HSE06 at r2SCAN's lattice predicts that C_O-V_O in α-Al2O3 (charge state -1, C1 symmetry) has an average distance between the defect C atom and 4 neighboring Al atoms of 1.876 Å.